Simulation summary

| Compound | Symmetry | Functional | Remark | ΔE_mix vs. Fm-3m Rb2ZrBr6 and Fm-3m Rb2ZrCl6 [meV/atom] |
|---|---|---|---|---|
| ZrRb2Br3Cl3 | Fmm2 | DFT (r2SCAN) | doubtful: the cell and its end members may not have kept one structure | 3.232 |